Relaxed structures from a DFT study of interstitial H near the interface of pseudomorphic Al0.5Ga0.5N on GaN(0001)

They can include metastable forms and reference structures, such as a clean host or a free molecule. Learned potentials proposed many of the starting structures, and made any amorphous part.

A periodic cell (Al40Ga120HN160, charge +1), relaxed in r2SCAN:
321
Lattice="12.7344 0 0 0 11.0283 0 0 0 25.6158" pbc="T T T"
N 0.001 1.84 0.735
N 3.18 1.838 0.69
N 6.367 1.84 0.735
N 9.547 1.838 0.688
N 1.589 4.594 0.69
N 4.775 4.596 0.735
N 7.955 4.595 0.687
N 11.143 4.597 0.733
N 3.184 7.354 0.737
N 6.364 7.352 0.688
N 9.551 7.354 0.729
N 12.731 7.352 0.688
N 1.592 10.112 0.735
N 4.772 10.11 0.69
N 7.959 10.111 0.733
N 11.139 10.109 0.687
Ga 4.768 0.917 1.343
Ga 11.136 0.917 1.34
Ga 3.177 3.673 1.343
Ga 9.544 3.674 1.338
Ga 1.584 6.43 1.341
Ga 7.953 6.431 1.338
Ga 11.146 6.437 1.35
Ga 6.36 9.188 1.34
Ga 9.554 9.193 1.349
Ga 12.728 9.188 1.34
Ga 1.596 0.923 1.355
Ga 7.962 0.923 1.352
Ga 0.004 3.68 1.354
Ga 6.371 3.68 1.354
Ga 4.78 6.436 1.353
Ga 3.187 9.195 1.355
N 1.594 0.922 3.312
N 4.771 0.92 3.305
N 7.958 0.922 3.308
N 11.14 0.919 3.301
N 0.001 3.677 3.311
N 3.18 3.674 3.305
N 6.366 3.677 3.312
N 9.547 3.676 3.297
N 1.588 6.431 3.301
N 4.776 6.433 3.309
N 7.956 6.433 3.297
N 11.142 6.435 3.304
N 3.184 9.194 3.312
N 6.362 9.191 3.301
N 9.551 9.191 3.304
N 12.732 9.191 3.301
Ga -0.001 1.837 3.933
Ga 3.183 1.839 3.94
Ga 6.364 1.837 3.933
Ga 9.55 1.841 3.93
Ga 1.593 4.596 3.937
Ga 4.771 4.595 3.933
Ga 7.96 4.598 3.93
Ga 11.139 4.596 3.927
Ga 3.181 7.352 3.926
Ga 6.368 7.353 3.93
Ga 9.549 7.353 3.928
Ga 12.733 7.353 3.93
Ga 1.589 10.112 3.933
Ga 4.776 10.113 3.937
Ga 7.958 10.109 3.926
Ga 11.141 10.11 3.93
N 0.002 1.836 5.899
N 3.183 1.839 5.907
N 6.362 1.836 5.899
N 9.55 1.841 5.888
N 1.595 4.594 5.901
N 4.77 4.594 5.899
N 7.96 4.597 5.888
N 11.139 4.597 5.886
N 3.182 7.353 5.885
N 6.368 7.352 5.888
N 9.549 7.353 5.888
N 12.732 7.353 5.888
N 1.589 10.114 5.899
N 4.776 10.115 5.901
N 7.96 10.109 5.886
N 11.139 10.109 5.888
Ga 1.593 0.922 6.531
Ga 4.772 0.922 6.532
Ga 7.962 0.916 6.512
Ga 11.138 0.917 6.512
Ga 3.183 3.674 6.532
Ga 6.37 3.679 6.511
Ga 9.55 3.677 6.516
Ga 12.728 3.679 6.511
Ga 1.59 6.439 6.512
Ga 4.774 6.439 6.512
Ga 7.96 6.434 6.517
Ga 11.139 6.434 6.517
Ga 3.182 9.188 6.511
Ga 6.372 9.19 6.512
Ga 9.549 9.189 6.518
Ga 12.728 9.19 6.513
N 1.597 0.924 8.518
N 4.768 0.924 8.515
N 7.963 0.915 8.472
N 11.136 0.916 8.47
N 3.182 3.67 8.516
N 6.374 3.681 8.47
N 9.55 3.676 8.476
N 12.725 3.68 8.471
N 1.589 6.442 8.47
N 4.775 6.441 8.472
N 7.96 6.434 8.476
N 11.139 6.434 8.478
N 3.182 9.184 8.471
N 6.374 9.189 8.47
N 9.549 9.19 8.48
N 12.726 9.189 8.47
Ga 3.183 1.839 9.141
Ga 6.386 1.847 9.087
Ga 9.551 1.84 9.103
Ga 12.712 1.847 9.089
Ga 1.572 4.609 9.085
Ga 4.792 4.609 9.087
Ga 7.966 4.6 9.106
Ga 11.134 4.599 9.109
Ga 3.181 7.348 9.107
Ga 6.373 7.353 9.103
Ga 9.548 7.353 9.111
Ga 12.728 7.354 9.103
Ga 1.585 10.088 9.089
Ga 4.779 10.088 9.084
Ga 7.96 10.108 9.108
Ga 11.139 10.11 9.107
N 6.4 1.851 11.045
N 12.696 1.85 11.047
N 1.562 4.623 11.039
N 4.803 4.621 11.045
N 1.58 10.07 11.047
N 4.785 10.071 11.039
N 9.553 1.845 11.062
N 7.965 4.598 11.065
N 11.135 4.595 11.071
N 3.18 7.347 11.07
N 6.379 7.352 11.062
N 9.547 7.352 11.072
N 12.724 7.352 11.062
N 7.957 10.111 11.071
N 11.142 10.114 11.066
N 3.186 1.841 11.256
Ga 4.891 0.85 11.622
Ga 1.476 0.853 11.62
Ga 3.18 3.813 11.622
Ga 7.981 0.919 11.701
Ga 11.12 0.917 11.713
Ga 6.379 3.684 11.697
Ga 9.548 3.677 11.712
Ga 12.723 3.684 11.699
Ga 7.962 6.43 11.712
Ga 11.136 6.432 11.702
Ga 1.576 6.453 11.711
Ga 4.788 6.455 11.7
Ga 3.183 9.182 11.698
Ga 6.383 9.173 11.712
Ga 9.551 9.189 11.701
Ga 12.713 9.174 11.713
Al 3.189 1.843 13.381
N 1.593 0.921 13.594
N 4.771 0.887 13.611
N 0.035 3.692 13.65
N 3.153 3.69 13.611
N 6.394 3.693 13.649
N 3.213 9.214 13.649
N 7.988 0.94 13.654
N 11.112 0.904 13.678
N 9.518 3.659 13.678
N 1.559 6.415 13.676
N 7.926 6.415 13.678
N 4.806 6.452 13.653
N 11.173 6.451 13.654
N 6.333 9.174 13.677
N 9.581 9.21 13.654
N 12.704 9.174 13.678
Ga 0.002 1.843 14.276
Ga 6.366 1.843 14.272
Al 9.55 1.841 14.264
Al 1.591 4.593 14.258
Ga 4.778 4.595 14.272
Al 7.959 4.596 14.263
Ga 11.142 4.597 14.276
Ga 3.183 7.354 14.275
Al 6.368 7.353 14.264
Ga 9.551 7.353 14.276
Al 12.732 7.352 14.264
Ga 1.595 10.111 14.276
Al 4.772 10.112 14.258
Ga 7.96 10.11 14.276
Al 11.14 10.11 14.264
H 3.167 1.83 15.393
N 9.516 1.82 16.157
N 0.032 1.851 16.232
N 6.391 1.853 16.228
N 1.565 4.574 16.153
N 4.798 4.613 16.228
N 7.921 4.574 16.157
N 11.174 4.609 16.232
N 6.333 7.334 16.156
N 12.699 7.332 16.157
N 3.212 7.375 16.231
N 9.579 7.368 16.233
N 1.617 10.132 16.231
N 4.741 10.099 16.153
N 7.986 10.127 16.232
N 11.107 10.09 16.157
N 3.148 1.819 16.401
Al 7.966 0.921 16.803
Ga 11.126 0.913 16.809
Al 0.005 3.678 16.806
Al 6.369 3.679 16.806
Ga 9.541 3.672 16.809
Ga 1.58 6.435 16.809
Al 4.78 6.443 16.803
Ga 7.95 6.427 16.808
Al 11.144 6.434 16.803
Al 3.186 9.198 16.806
Ga 6.361 9.182 16.808
Al 9.553 9.191 16.803
Ga 12.719 9.181 16.809
Al 1.543 0.893 16.864
Ga 4.816 0.886 16.863
Ga 3.174 3.731 16.864
N 1.613 0.933 18.734
N 7.99 0.941 18.694
N 0.036 3.696 18.697
N 6.397 3.696 18.696
N 4.808 6.453 18.694
N 11.175 6.453 18.694
N 3.216 9.213 18.698
N 9.583 9.211 18.694
N 4.75 0.896 18.799
N 11.107 0.901 18.765
N 3.15 3.668 18.799
N 9.516 3.658 18.764
N 1.557 6.414 18.765
N 7.924 6.414 18.764
N 6.331 9.172 18.764
N 12.7 9.171 18.765
Al 9.543 1.836 19.34
Al 7.953 4.593 19.339
Ga 11.147 4.6 19.341
Al 6.361 7.35 19.34
Al 12.726 7.349 19.34
Ga 3.189 7.356 19.343
Ga 9.556 7.357 19.34
Ga 7.964 10.114 19.341
Al 11.134 10.106 19.34
Al 3.176 1.835 19.36
Ga 6.381 1.846 19.358
Ga 12.729 1.846 19.36
Al 1.579 4.598 19.356
Ga 4.788 4.606 19.358
Ga 1.595 10.103 19.36
Al 4.77 10.099 19.356
N 3.146 1.818 21.243
N 9.513 1.817 21.229
N 1.551 4.577 21.241
N 7.921 4.574 21.229
N 6.329 7.332 21.229
N 12.696 7.332 21.229
N 4.737 10.085 21.241
N 11.105 10.089 21.229
N 0.026 1.858 21.311
N 6.398 1.858 21.31
N 4.807 4.615 21.31
N 11.171 4.613 21.299
N 3.213 7.37 21.301
N 9.58 7.371 21.298
N 1.621 10.124 21.311
N 7.988 10.128 21.299
Al 1.592 0.921 21.88
Ga 4.766 0.913 21.88
Al 7.963 0.921 21.877
Ga 11.128 0.913 21.877
Al -0.001 3.681 21.881
Ga 3.172 3.673 21.88
Al 6.372 3.681 21.881
Ga 9.539 3.671 21.872
Ga 1.58 6.431 21.878
Al 4.779 6.438 21.878
Ga 7.948 6.428 21.871
Al 11.144 6.436 21.872
Al 3.186 9.19 21.882
Ga 6.358 9.184 21.876
Al 9.553 9.193 21.872
Ga 12.72 9.183 21.877
N 1.625 0.94 23.771
N 4.74 0.899 23.834
N 7.993 0.94 23.768
N 11.106 0.899 23.831
N 0.033 3.698 23.772
N 3.147 3.658 23.834
N 6.402 3.698 23.771
N 9.514 3.657 23.829
N 1.556 6.415 23.833
N 7.923 6.414 23.828
N 4.809 6.456 23.77
N 11.177 6.454 23.765
N 3.217 9.211 23.773
N 6.332 9.171 23.831
N 9.585 9.212 23.765
N 12.697 9.171 23.832
Ga 0.003 1.841 24.4
Al 3.179 1.837 24.408
Ga 6.371 1.841 24.4
Al 9.546 1.837 24.406
Al 1.587 4.594 24.408
Ga 4.779 4.599 24.4
Al 7.955 4.594 24.406
Ga 11.145 4.599 24.398
Ga 3.187 7.356 24.402
Al 6.363 7.351 24.406
Ga 9.554 7.356 24.394
Al 12.729 7.351 24.406
Ga 1.594 10.112 24.4
Al 4.771 10.108 24.408
Ga 7.963 10.112 24.398
Al 11.137 10.108 24.406

A periodic cell (Al40Ga120HN160, charge +1), relaxed in r2SCAN:
321
Lattice="12.7344 0 0 0 11.0283 0 0 0 25.6158" pbc="T T T"
N 0.001 1.839 0.735
N 3.181 1.837 0.69
N 6.368 1.839 0.733
N 9.549 1.837 0.687
N 1.59 4.594 0.69
N 4.776 4.596 0.735
N 7.957 4.594 0.688
N 11.144 4.596 0.735
N 3.185 7.352 0.735
N 6.364 7.351 0.687
N 9.553 7.353 0.733
N 12.732 7.35 0.69
N 1.593 10.11 0.737
N 4.773 10.108 0.688
N 7.96 10.11 0.729
N 11.14 10.108 0.688
Ga 4.769 0.916 1.34
Ga 7.964 0.921 1.35
Ga 11.137 0.916 1.34
Ga 3.178 3.673 1.343
Ga 9.545 3.673 1.34
Ga 1.586 6.429 1.343
Ga 7.953 6.43 1.338
Ga 6.362 9.187 1.338
Ga 12.728 9.186 1.341
Ga 1.597 0.923 1.355
Ga 0.005 3.679 1.355
Ga 6.372 3.679 1.352
Ga 4.78 6.436 1.354
Ga 11.148 6.436 1.354
Ga 3.189 9.192 1.353
Ga 9.555 9.193 1.35
N 1.593 0.922 3.312
N 4.772 0.919 3.301
N 7.96 0.919 3.304
N 11.142 0.919 3.301
N 0.003 3.678 3.312
N 3.18 3.676 3.305
N 6.367 3.678 3.308
N 9.55 3.676 3.301
N 1.59 6.43 3.305
N 4.776 6.433 3.312
N 7.957 6.432 3.297
N 11.145 6.433 3.312
N 3.185 9.189 3.309
N 6.365 9.19 3.297
N 9.552 9.192 3.304
N 12.732 9.187 3.301
Ga 3.185 1.841 3.937
Ga 6.367 1.837 3.926
Ga 9.55 1.838 3.93
Ga 12.732 1.84 3.934
Ga 1.592 4.596 3.94
Ga 4.773 4.593 3.933
Ga 7.96 4.597 3.93
Ga 11.142 4.593 3.933
Ga 0.002 7.352 3.937
Ga 3.181 7.351 3.934
Ga 6.369 7.354 3.93
Ga 9.548 7.353 3.927
Ga 1.591 10.108 3.926
Ga 4.777 10.109 3.93
Ga 7.958 10.109 3.928
Ga 11.142 10.109 3.93
N 3.185 1.843 5.901
N 6.369 1.837 5.886
N 9.549 1.837 5.888
N 12.733 1.842 5.899
N 1.592 4.595 5.907
N 4.772 4.592 5.899
N 7.959 4.597 5.888
N 11.145 4.592 5.899
N 0.004 7.351 5.901
N 3.179 7.35 5.899
N 6.369 7.354 5.888
N 9.549 7.353 5.886
N 1.591 10.109 5.885
N 4.777 10.108 5.888
N 7.959 10.109 5.888
N 11.141 10.109 5.888
Ga 1.591 0.916 6.511
Ga 4.781 0.917 6.512
Ga 7.958 0.917 6.518
Ga 11.137 0.917 6.513
Ga 0.002 3.678 6.531
Ga 3.181 3.678 6.532
Ga 6.371 3.673 6.512
Ga 9.547 3.673 6.512
Ga 1.592 6.43 6.532
Ga 4.78 6.435 6.511
Ga 7.959 6.434 6.516
Ga 11.137 6.435 6.511
Ga -0.001 9.195 6.512
Ga 3.184 9.195 6.512
Ga 6.369 9.19 6.517
Ga 9.548 9.19 6.517
N 1.591 0.912 8.471
N 4.783 0.917 8.47
N 7.959 0.918 8.48
N 11.135 0.917 8.47
N 0.006 3.68 8.518
N 3.177 3.68 8.515
N 6.373 3.672 8.472
N 9.546 3.672 8.47
N 1.592 6.426 8.516
N 4.783 6.437 8.47
N 7.959 6.432 8.476
N 11.134 6.437 8.471
N 3.185 9.198 8.472
N 6.37 9.19 8.476
N 9.548 9.19 8.478
N 12.732 9.198 8.47
Ga 3.188 1.816 9.084
Ga 6.37 1.836 9.108
Ga 9.548 1.838 9.107
Ga 12.729 1.816 9.088
Ga 1.593 4.596 9.141
Ga 4.795 4.603 9.087
Ga 7.96 4.596 9.103
Ga 11.121 4.603 9.089
Ga 3.202 7.365 9.087
Ga 6.375 7.356 9.106
Ga 9.543 7.355 9.109
Ga 12.716 7.366 9.085
Ga 1.59 10.104 9.107
Ga 4.783 10.11 9.103
Ga 7.958 10.109 9.111
Ga 11.137 10.11 9.104
N 3.194 1.798 11.039
N 12.723 1.798 11.047
N 4.81 4.607 11.044
N 11.105 4.607 11.046
N 3.212 7.377 11.045
N 12.705 7.379 11.039
N 6.367 1.839 11.071
N 9.551 1.841 11.066
N 7.962 4.601 11.062
N 6.374 7.354 11.065
N 9.544 7.351 11.071
N 1.589 10.103 11.07
N 4.788 10.108 11.062
N 7.956 10.108 11.072
N 11.133 10.109 11.062
N 1.595 4.597 11.256
Ga 3.3 3.606 11.622
Ga 12.62 3.609 11.62
Ga 1.589 6.57 11.622
Ga 1.592 0.91 11.698
Ga 4.792 0.901 11.712
Ga 7.96 0.917 11.701
Ga 11.122 0.902 11.713
Ga 6.39 3.675 11.701
Ga 9.529 3.673 11.713
Ga 4.788 6.44 11.697
Ga 7.957 6.433 11.712
Ga 11.132 6.44 11.699
Ga 3.197 9.212 11.7
Ga 6.372 9.187 11.712
Ga 9.545 9.188 11.702
Ga 12.719 9.209 11.711
Al 1.598 4.599 13.381
N 1.623 0.942 13.649
N 3.18 3.643 13.611
N 0.002 3.677 13.594
N 1.562 6.447 13.611
N 4.803 6.45 13.649
N 4.742 0.901 13.677
N 7.99 0.937 13.654
N 11.113 0.902 13.678
N 6.397 3.696 13.654
N 9.521 3.66 13.679
N 7.928 6.415 13.678
N 11.178 6.449 13.65
N 3.215 9.208 13.653
N 6.335 9.171 13.678
N 9.582 9.207 13.655
N 12.703 9.171 13.677
Ga 0.004 1.839 14.276
Al 3.181 1.84 14.258
Ga 6.369 1.838 14.276
Al 9.55 1.838 14.264
Ga 4.776 4.599 14.272
Al 7.959 4.597 14.265
Ga 11.146 4.599 14.276
Al 0 7.349 14.259
Ga 3.187 7.351 14.272
Al 6.368 7.353 14.263
Ga 9.551 7.353 14.276
Ga 1.593 10.11 14.275
Al 4.777 10.109 14.264
Ga 7.96 10.109 14.276
Al 11.141 10.108 14.264
H 1.579 4.589 15.394
N 3.15 1.827 16.153
N 9.516 1.818 16.158
N 0.026 1.86 16.232
N 6.395 1.855 16.232
N 4.8 4.609 16.228
N 7.925 4.577 16.157
N 11.175 4.607 16.232
N 6.33 7.33 16.157
N 12.708 7.33 16.154
N 3.207 7.369 16.228
N 9.584 7.365 16.232
N 1.621 10.131 16.232
N 4.742 10.09 16.157
N 7.988 10.124 16.233
N 11.109 10.088 16.157
N 1.558 4.576 16.403
Al 1.595 0.925 16.807
Ga 4.77 0.91 16.808
Al 7.962 0.919 16.803
Ga 11.128 0.908 16.809
Al 6.375 3.678 16.803
Ga 9.535 3.669 16.809
Al 4.778 6.435 16.806
Ga 7.95 6.429 16.809
Al 11.149 6.434 16.807
Al 3.189 9.199 16.803
Ga 6.359 9.184 16.808
Al 9.553 9.19 16.803
Ga 12.724 9.191 16.809
Ga 3.226 3.642 16.864
Al 12.687 3.649 16.864
Ga 1.583 6.488 16.864
N 1.626 0.941 18.698
N 7.992 0.939 18.694
N 0.022 3.689 18.734
N 6.399 3.697 18.694
N 4.806 6.452 18.697
N 11.179 6.452 18.698
N 3.217 9.21 18.694
N 9.584 9.209 18.694
N 4.741 0.9 18.764
N 11.109 0.898 18.765
N 3.159 3.652 18.799
N 9.517 3.658 18.765
N 1.559 6.424 18.799
N 7.926 6.414 18.764
N 6.333 9.17 18.764
N 12.701 9.171 18.765
Ga 6.374 1.842 19.341
Al 9.544 1.834 19.34
Al 7.952 4.592 19.34
Al 6.362 7.349 19.339
Ga 9.556 7.356 19.341
Ga 1.599 10.112 19.343
Al 4.771 10.106 19.34
Ga 7.965 10.113 19.34
Al 11.135 10.105 19.34
Ga 0.004 1.831 19.36
Al 3.179 1.827 19.357
Al 1.585 4.591 19.36
Ga 4.79 4.602 19.358
Ga 11.139 4.603 19.36
Ga 3.197 7.362 19.359
Al 12.723 7.354 19.357
N 3.147 1.813 21.241
N 9.514 1.817 21.229
N 1.555 4.574 21.243
N 7.922 4.574 21.229
N 6.33 7.331 21.229
N 12.694 7.333 21.241
N 4.739 10.088 21.229
N 11.106 10.088 21.23
N 0.03 1.852 21.311
N 6.397 1.856 21.299
N 4.808 4.614 21.31
N 11.169 4.614 21.311
N 3.216 7.371 21.31
N 9.58 7.369 21.299
N 1.622 10.126 21.301
N 7.989 10.127 21.298
Al 1.595 0.918 21.882
Ga 4.768 0.912 21.877
Al 7.962 0.921 21.872
Ga 11.13 0.911 21.877
Al 0.002 3.677 21.88
Ga 3.175 3.669 21.88
Al 6.372 3.678 21.877
Ga 9.538 3.669 21.877
Ga 1.581 6.43 21.88
Al 4.781 6.437 21.881
Ga 7.949 6.427 21.872
Al 11.143 6.437 21.881
Al 3.188 9.194 21.878
Ga 6.357 9.184 21.871
Al 9.554 9.192 21.872
Ga 12.723 9.187 21.878
N 1.627 0.939 23.773
N 4.741 0.898 23.832
N 7.994 0.94 23.765
N 11.107 0.898 23.832
N 0.035 3.696 23.771
N 3.149 3.656 23.834
N 6.403 3.696 23.769
N 9.515 3.655 23.832
N 1.557 6.414 23.834
N 7.924 6.413 23.829
N 4.811 6.454 23.771
N 11.177 6.454 23.772
N 3.219 9.212 23.77
N 6.332 9.17 23.828
N 9.586 9.21 23.765
N 12.699 9.171 23.833
Ga 0.004 1.84 24.4
Al 3.181 1.836 24.408
Ga 6.372 1.84 24.398
Al 9.546 1.836 24.406
Al 1.588 4.593 24.409
Ga 4.78 4.598 24.4
Al 7.955 4.593 24.406
Ga 11.146 4.598 24.4
Ga 3.188 7.355 24.4
Al 6.364 7.351 24.406
Ga 9.554 7.355 24.398
Al 12.73 7.351 24.408
Ga 1.596 10.112 24.402
Al 4.772 10.107 24.407
Ga 7.963 10.112 24.394
Al 11.138 10.107 24.407

A periodic cell (Al40Ga120HN160, charge +1), relaxed in r2SCAN:
321
Lattice="12.7344 0 0 0 11.0283 0 0 0 25.6158" pbc="T T T"
N 0.001 1.841 0.731
N 3.18 1.839 0.686
N 6.367 1.841 0.731
N 9.548 1.839 0.684
N 1.589 4.596 0.686
N 4.776 4.599 0.732
N 7.957 4.597 0.686
N 11.143 4.598 0.731
N 3.184 7.356 0.733
N 6.365 7.354 0.686
N 9.551 7.355 0.729
N 12.731 7.354 0.686
N 1.592 10.113 0.73
N 4.772 10.111 0.684
N 7.959 10.113 0.729
N 11.139 10.111 0.684
Ga 4.769 0.918 1.344
Ga 11.135 0.918 1.342
Ga 3.177 3.675 1.344
Ga 9.544 3.675 1.343
Ga 1.585 6.432 1.344
Ga 7.953 6.433 1.343
Ga 6.361 9.19 1.342
Ga 12.727 9.19 1.342
Ga 1.596 0.924 1.355
Ga 7.963 0.924 1.354
Ga 0.004 3.681 1.355
Ga 6.372 3.681 1.355
Ga 4.78 6.439 1.356
Ga 11.146 6.439 1.355
Ga 3.188 9.197 1.356
Ga 9.555 9.195 1.353
N 1.592 0.92 3.307
N 4.772 0.918 3.3
N 7.959 0.92 3.306
N 11.139 0.918 3.299
N 0.001 3.677 3.307
N 3.18 3.675 3.3
N 6.368 3.677 3.307
N 9.548 3.675 3.299
N 1.589 6.431 3.3
N 4.776 6.434 3.307
N 7.956 6.432 3.3
N 11.143 6.434 3.307
N 3.184 9.191 3.307
N 6.364 9.189 3.299
N 9.551 9.191 3.305
N 12.731 9.189 3.299
Ga 3.183 1.838 3.938
Ga 6.365 1.837 3.934
Ga 9.55 1.838 3.936
Ga 12.732 1.837 3.934
Ga 1.591 4.595 3.938
Ga 4.774 4.594 3.934
Ga 7.959 4.595 3.937
Ga 11.14 4.594 3.934
Ga -0.001 7.352 3.937
Ga 3.182 7.351 3.933
Ga 6.367 7.352 3.937
Ga 9.549 7.351 3.934
Ga 1.589 10.108 3.934
Ga 4.775 10.109 3.937
Ga 7.957 10.108 3.933
Ga 11.142 10.109 3.936
N 3.183 1.835 5.895
N 6.366 1.835 5.892
N 9.55 1.836 5.893
N 12.733 1.835 5.892
N 1.591 4.592 5.894
N 4.774 4.592 5.893
N 7.959 4.592 5.894
N 11.141 4.592 5.892
N -0.001 7.348 5.893
N 3.182 7.348 5.891
N 6.366 7.349 5.894
N 9.549 7.349 5.892
N 1.59 10.106 5.892
N 4.775 10.106 5.894
N 7.958 10.106 5.89
N 11.141 10.106 5.892
Ga 1.589 0.915 6.522
Ga 4.775 0.916 6.522
Ga 7.958 0.915 6.521
Ga 11.141 0.915 6.521
Ga 3.183 3.673 6.524
Ga 6.366 3.673 6.522
Ga 9.55 3.673 6.523
Ga 12.732 3.673 6.522
Ga 1.591 6.43 6.523
Ga 4.774 6.429 6.523
Ga 7.959 6.43 6.523
Ga 11.14 6.429 6.523
Ga 3.182 9.185 6.519
Ga 6.367 9.187 6.521
Ga 9.549 9.187 6.522
Ga 12.732 9.186 6.521
N 1.589 0.912 8.484
N 4.775 0.913 8.482
N 7.958 0.913 8.481
N 11.14 0.913 8.478
N 3.183 3.67 8.485
N 6.366 3.672 8.483
N 9.55 3.671 8.481
N 12.733 3.672 8.483
N 1.591 6.426 8.482
N 4.774 6.427 8.485
N 7.959 6.428 8.481
N 11.14 6.426 8.484
N 3.182 9.181 8.479
N 6.368 9.184 8.479
N 9.549 9.184 8.482
N 12.73 9.182 8.478
Ga 3.183 1.831 9.106
Ga 6.368 1.833 9.105
Ga 9.55 1.833 9.108
Ga 12.728 1.833 9.105
Ga 1.591 4.589 9.11
Ga 4.774 4.589 9.111
Ga 7.96 4.591 9.109
Ga 11.14 4.589 9.112
Ga 3.181 7.345 9.11
Ga 6.369 7.347 9.108
Ga 9.549 7.346 9.111
Ga 12.733 7.345 9.108
Ga 1.588 10.097 9.102
Ga 4.776 10.1 9.101
Ga 7.957 10.103 9.11
Ga 11.141 10.104 9.107
N 3.183 1.826 11.073
N 6.369 1.833 11.068
N 9.551 1.833 11.068
N 12.723 1.832 11.067
N 1.594 4.587 11.074
N 4.772 4.586 11.079
N 7.962 4.59 11.07
N 11.141 4.585 11.076
N 0 7.341 11.069
N 3.18 7.341 11.075
N 6.37 7.345 11.069
N 9.548 7.344 11.073
N 1.585 10.089 11.063
N 4.777 10.095 11.059
N 7.955 10.102 11.072
N 11.142 10.103 11.066
Ga 1.575 0.899 11.664
Ga 4.785 0.901 11.678
Ga 7.962 0.913 11.693
Ga 11.136 0.91 11.703
Ga 0 3.668 11.697
Ga 3.182 3.666 11.697
Ga 6.371 3.671 11.693
Ga 9.549 3.668 11.706
Ga 1.589 6.425 11.704
Ga 4.778 6.43 11.693
Ga 7.958 6.425 11.705
Ga 11.14 6.425 11.695
Ga 3.183 9.182 11.689
Ga 6.366 9.181 11.701
Ga 9.55 9.184 11.694
Ga 12.726 9.177 11.699
N 1.599 0.904 13.615
N 4.763 0.878 13.649
N 7.99 0.935 13.652
N 11.107 0.894 13.676
N 3.157 3.626 13.69
N 0.039 3.685 13.664
N 6.399 3.691 13.657
N 9.521 3.653 13.679
N 1.564 6.403 13.683
N 4.809 6.445 13.656
N 7.929 6.41 13.677
N 11.171 6.44 13.653
N 3.214 9.2 13.652
N 6.337 9.167 13.673
N 9.578 9.202 13.652
N 12.693 9.156 13.671
Al 3.183 1.77 14.132
Al 1.601 4.585 14.243
Ga 4.779 4.59 14.245
Al 12.727 7.34 14.245
Al 6.376 7.352 14.247
Al 4.779 10.097 14.247
Ga 6.37 1.835 14.255
Al 9.55 1.835 14.253
Ga 12.732 1.824 14.257
Al 7.964 4.594 14.255
Ga 11.145 4.588 14.268
Ga 3.187 7.347 14.261
Ga 9.552 7.348 14.266
Ga 1.58 10.084 14.252
Ga 7.96 10.108 14.263
Al 11.137 10.102 14.251
N 3.087 1.628 16.048
H 2.653 2.55 16.125
N 12.685 7.323 16.146
N 6.359 7.364 16.147
N 0.034 1.843 16.227
N 9.514 1.824 16.152
N 6.385 1.87 16.224
N 1.578 4.582 16.164
N 7.933 4.583 16.155
N 11.184 4.604 16.232
N 4.85 4.67 16.225
N 3.22 7.368 16.231
N 9.584 7.371 16.229
N 1.594 10.068 16.22
N 4.732 10.106 16.15
N 7.988 10.139 16.226
N 11.101 10.09 16.151
Al 1.517 0.814 16.808
Ga 4.796 0.914 16.81
Al 7.963 0.929 16.794
Ga 11.119 0.912 16.799
Al 0.003 3.665 16.809
Al 6.395 3.688 16.805
Ga 9.549 3.673 16.801
Ga 7.962 6.437 16.803
Al 11.138 6.426 16.799
Ga 1.558 6.486 16.805
Al 4.825 6.509 16.797
Al 3.184 9.193 16.795
Ga 6.367 9.21 16.8
Al 9.549 9.195 16.794
Ga 12.695 9.165 16.802
Ga 3.232 4.113 16.98
N 1.622 0.938 18.682
N 7.988 0.949 18.687
N 0.039 3.699 18.697
N 6.404 3.706 18.695
N 4.814 6.465 18.69
N 11.176 6.455 18.691
N 3.216 9.216 18.687
N 9.581 9.216 18.688
N 4.733 0.918 18.75
N 11.107 0.904 18.757
N 3.159 3.696 18.804
N 9.52 3.662 18.759
N 1.558 6.421 18.761
N 7.925 6.423 18.761
N 6.33 9.186 18.757
N 12.696 9.173 18.76
Ga -0.001 1.843 19.342
Al 3.17 1.837 19.331
Al 9.543 1.841 19.335
Ga 6.377 1.851 19.342
Al 7.963 4.602 19.338
Ga 11.145 4.604 19.341
Ga 3.192 7.368 19.345
Al 6.37 7.367 19.34
Ga 9.558 7.364 19.337
Al 12.72 7.356 19.342
Ga 1.594 10.107 19.345
Al 4.766 10.114 19.334
Ga 7.966 10.123 19.336
Al 11.131 10.111 19.335
Al 1.556 4.613 19.375
Ga 4.83 4.63 19.39
N 3.143 1.83 21.215
N 9.513 1.823 21.223
N 1.551 4.584 21.244
N 7.923 4.581 21.226
N 6.33 7.341 21.226
N 12.698 7.337 21.227
N 4.736 10.1 21.22
N 11.104 10.094 21.223
N 0.029 1.861 21.294
N 6.395 1.864 21.295
N 4.811 4.624 21.319
N 11.173 4.618 21.296
N 3.214 7.377 21.297
N 9.581 7.376 21.294
N 1.621 10.133 21.295
N 7.988 10.134 21.292
Al 1.593 0.928 21.872
Ga 4.763 0.922 21.871
Al 7.962 0.927 21.871
Ga 11.129 0.918 21.871
Ga 3.172 3.677 21.881
Al 6.379 3.683 21.884
Ga 9.54 3.675 21.872
Al 12.732 3.682 21.881
Ga 1.58 6.441 21.883
Ga 7.95 6.435 21.873
Al 11.144 6.441 21.873
Al 4.781 6.452 21.885
Al 3.187 9.202 21.873
Ga 6.357 9.196 21.871
Al 9.553 9.198 21.87
Ga 12.72 9.191 21.873
N 1.627 0.945 23.761
N 4.738 0.905 23.823
N 7.993 0.945 23.761
N 11.107 0.903 23.824
N 0.034 3.7 23.767
N 3.149 3.661 23.829
N 6.404 3.701 23.769
N 9.515 3.661 23.825
N 1.557 6.419 23.831
N 7.923 6.418 23.825
N 4.81 6.461 23.77
N 11.177 6.458 23.763
N 3.218 9.216 23.762
N 6.331 9.177 23.824
N 9.585 9.216 23.761
N 12.698 9.175 23.825
Ga 0.003 1.844 24.4
Al 3.179 1.84 24.408
Ga 6.371 1.844 24.4
Al 9.546 1.84 24.405
Al 1.586 4.598 24.409
Ga 4.781 4.604 24.402
Al 7.957 4.598 24.408
Ga 11.145 4.603 24.4
Ga 3.188 7.362 24.404
Al 6.364 7.357 24.408
Ga 9.555 7.36 24.398
Al 12.728 7.355 24.408
Ga 1.595 10.117 24.398
Al 4.771 10.113 24.405
Ga 7.963 10.117 24.397
Al 11.137 10.112 24.405
